## Ge₃SiW₂ (C2), using the Ti₂SiGe₃ cell parameters
DFT (LDA) results
density of states within about 0.2 eV of the Fermi level: 0.389 states/eV per atom

## WMo8 (I4/mmm), +2.4% biaxial strain in the (100) plane
DFT (r2SCAN) results
lattice constant c: 3.229 Å
density: 10.84 g/cm³
mean distance to the nearest neighbour: 2.761 Å
shortest distance from W to its first shell of neighbours: 2.761 Å
longest distance from W to its first shell of neighbours: 2.761 Å
strain normal to the (100) plane: -1.457 %

## BGa (R3m)
HISS results
density of states within about 0.2 eV of the Fermi level: 0.179 states/eV per atom
mean Fermi velocity: 14.34 10⁵ m/s

## TiMoS3Te (P3m1), at 4 GPa
rVV10 results
lowest optical phonon at the zone centre (negative if imaginary): 33.11 cm⁻¹

## Al₂WZn (I4̄m2)
WC results
density of states within about 0.2 eV of the Fermi level: 0.142 states/eV per atom

## S₄SiZn₂ (Fd3̄m)
DFT (r2SCAN) results
density: 3.821 g/cm³
mean distance to the nearest neighbour: 2.262 Å
lattice constant a: 9.993 Å
mean distance from Zn to its 6 nearest neighbours: 2.496 Å

## MgSnO3 (Cmcm)
DFT (PBEsol) results
theoretical smallest direct gap: 2.017 eV

## CoGeNb (P4/nmm)
MACE-MPA-0 (machine-learned potential) results
formation energy: -0.41 eV/atom